First-principles data

PbTaS$_2$ in No. 194, cell and coordinates from the r²SCAN meta-GGA / r2SCAN + SOC + Boltzmann transport with a constant relaxation time (remark: the same calculation in r2SCAN missed its lab check on Hall coefficients for a constant mean free path; may not be converged; so anisotropic that a polycrystal's value can lie far from the mean) / 295 K ordinary Hall coeff. (low field, B along a, − for electrons, + for holes): 2.38 ×10⁻¹⁰ m³/C / normal Hall coefficient at 295 K in a weak magnetic field parallel to c (negative for n-type conduction): 1.18 ×10⁻¹⁰ m³/C / direction-averaged ordinary low-field Hall coefficient R$_H$ at 295 K (negative for electrons): 1.98 ×10⁻¹⁰ m³/C